Calculated properties

Q: What does DFT-r2SCAN give for an O atom (bonded to 2 In and 1 Ga; 2.49 Å from the defect) at interstitial H (charge -1; as H on metal; nearest metals Ga at 1.6 Å, In at 2.1 Å, In at 2.7 Å, Zn at 3.3 Å and In at 3.4 Å) in glassy InGaZnO4 (remark: not checked against measurements; a learned potential made the glass; usually not the lowest form at this charge; without the cell's charged background, about 0.2 eV higher per unit of positive charge; with the core hole its sign may differ)?
A: The initial-state oxygen 1s core-electron binding energy minus its mean value in the film without defects is -0.18 eV and the O 1s binding energy shift without final-state effects, relative to the same atom in the absence of the defect is -0.16 eV.

Task: estimate the transition-state theory on rev-vdW-DF2//r2SCAN+rVV10 result for tricarbonyl(2,3-dimethylbutadiene)ruthenium adsorbed on a full inhibitor layer of (dimethylamino)trimethylsilane (bound by SiMe3(NMe2) + H* → SiC3H9* + C2H7N; 2.8 per nm²) on amorphous SiO2 with 4.1 OH per nm² (1.45 nm² cell, gas at 10 Pa) (remark: not checked against measurements; one patch of a glass that a learned potential made; the slab has a lower form; with estimated vibrations).
Answer: lg θeq for molecular adsorption at 250 °C, with no reactions considered -10.5